Simulation summary

Ag6Au5Ga (Immm) by r²SCAN => L* value 92, CIELAB a* -2, CIELAB b* 12, C*ab 12